Simulation summary

## orthorhombic Y<sub>2</sub>IrSe<sub>5</sub> (space group Pmn2<sub>1</sub>, orthorhombic)
a learned potential, on a structure that the potential relaxed and DFT didn't results
mean atomic volume of the structure optimised with a machine-learned potential and not with DFT: 24.18 Å³/atom
MLIP formation energy (MLIP-relaxed structure, no DFT relaxation): -1.340 eV atom⁻¹
MLIP energy above competing phases (MLIP-relaxed structure, no DFT relaxation): 185 meV atom⁻¹

## orthorhombic BiP<sub>2</sub>O<sub>6</sub>F (space group C222<sub>1</sub>, orthorhombic)
r2SCAN+rVV10 results
net magnetization: 0.00 Bohr magnetons per atom